Calculations on Ta3Nb4VC2N6 (Cm) with r²SCAN yield a mean interatomic distance between nitrogen and its 6 nearest neighbouring atoms of 2.221 Å and a mean interatomic distance between carbon and its 6 nearest neighbouring atoms of 2.212 Å.